DFT results

Hf5 Se4 Te4 (space group C2/m)
functional: MACE-MPA-0 (machine-learned potential)
mean atomic volume: 26.2 A^3/atom

As1 Cu3 Te4 (space group Fmm2)
functional: PET-OMAD-S (machine-learned potential)
mean atomic volume: 26.1 A^3/atom

Fe5 Ru1 Si3 Ti3 (space group Imm2)
functional: r²SCAN+rVV10
mean atomic volume: 11.5 A^3/atom

Ru1 Si1 Ta1 (space group P2₁/m)
functional: DFT (PBEsol)
mean atomic volume: 14.4 A^3/atom

InSnBi (space group F-43m)
functional: PET-OMat-S (machine-learned potential)
mean atomic volume: 35.0 A^3/atom

Ni5 Pt4 (space group C2/m)
functional: SevenNet-l3i5 (machine-learned potential)
mean atomic volume: 13.2 A^3/atom

Co1 Mg4 (space group Pm-3m)
functional: HSE06 hybrid DFT
mean atomic volume: 21.7 A^3/atom

Ag5 Cu1 Sn6 (space group R-3)
functional: HSE06 hybrid DFT
mean atomic volume: 22.7 A^3/atom

Ta2 Ti1 (space group I4/mmm)
functional: CHGNet 0.3.0 (machine-learned potential)
mean atomic volume: 17.9 A^3/atom

Ti2Co3Ir3 (space group R-3m)
functional: DFT (PBEsol)
mean atomic volume: 12.8 A^3/atom

In3GaSbAs3 (space group Pm)
functional: HISS+SOC
mean atomic volume: 29.3 A^3/atom

Mo3 Si2 V3 (space group R32)
functional: r2SCAN meta-GGA
mean atomic volume: 13.6 A^3/atom

ordered In₀.₁₂₅Ga₀.₁₂₅Al₀.₇₅P₀.₅As₀.₅ (space group Imm2)
functional: MS-PBEl
mean atomic volume: 22.6 A^3/atom

Co2 Fe2 Ni2 Pd1 Pt1 (space group P2/m)
functional: r2SCAN meta-GGA
mean atomic volume: 12.4 A^3/atom

Ca2ZnCu11Ge4 (space group I4/mmm)
functional: DFT (PBEsol)
mean atomic volume: 14.6 A^3/atom

N1 Sn1 Ti2 (space group R3m)
functional: DFT (PBEsol)
mean atomic volume: 14.0 A^3/atom

CaYPt2 (space group Fm-3m)
functional: DFT (PBEsol)
mean atomic volume: 20.2 A^3/atom

Ca1 Ge6 Ni4 (space group I-42m)
functional: DFT (PBEsol)
mean atomic volume: 15.4 A^3/atom

wurtz-stannite Ag₂CdSiS₄
functional: PET-OMAD-S+D3(BJ) (machine-learned potential)
mean atomic volume: 20.8 A^3/atom

ordered Cd₀.₄Zn₀.₆Te₀.₄Se₀.₆ (space group Cm)
functional: N12
mean atomic volume: 27.1 A^3/atom

F3 O3 Tl3 W1 (space group R3)
functional: DFT-LDA
mean atomic volume: 16.9 A^3/atom

Ba2Pd6GaAs (space group R-3m)
functional: DFT (PBEsol)
mean atomic volume: 21.3 A^3/atom

Ge2 K2 O7 Sr2 (space group P-3)
functional: r2SCAN meta-GGA
mean atomic volume: 18.0 A^3/atom

Ag1 Mg4 Sc3 (space group P4/mmm)
functional: DFT (PBEsol)
mean atomic volume: 21.3 A^3/atom

Ta5WMo4 (space group P4/mmm)
functional: EAM (force field)
mean atomic volume: 16.7 A^3/atom

HgB2C8N8 (space group P-3m1)
functional: rVV10
mean atomic volume: 16.6 A^3/atom

ordered Mo₂As₂.₅P₀.₅ (space group Cm)
functional: r2SCAN meta-GGA
mean atomic volume: 17.4 A^3/atom

Br2 Cl2 Cs2 Mg1 (space group I4/mmm)
functional: MS1
mean atomic volume: 34.7 A^3/atom

Mo1 Ta2 Zn2 (space group P4/mbm)
functional: r2SCAN meta-GGA
mean atomic volume: 15.7 A^3/atom

ordered Al₀.₆₂₅Ga₀.₃₇₅P₀.₅As₀.₅ (space group P1)
functional: r2SCAN meta-GGA
mean atomic volume: 17.4 A^3/atom

Al2 O7 Si2 (space group C2/m)
functional: DFT-LDA
mean atomic volume: 9.5 A^3/atom

Ce2 Ni2 Sn1 (space group Immm)
functional: DFT (PBEsol)
mean atomic volume: 19.5 A^3/atom